a-Si0.59Mg0.41OxNy (N/(N+O) = 0.42) / r²SCAN+rVV10 (remark: a learned potential made the glass) / mass density 2.882 g/cc / elastic modulus 143 GPa / average cation CN 4.31 / mean bond length 1.867 angstrom / formation energy per atom (E_form) -2.16 eV atom⁻¹
a-In0.36Zn0.35Sn0.29O1.47 / r²SCAN+rVV10 (remark: a learned potential made the glass) / mass density 6.514 g/cc / elastic modulus 114 GPa / average cation CN 5.31 / mean bond length 2.085 angstrom / formation energy per atom (E_form) -1.72 eV atom⁻¹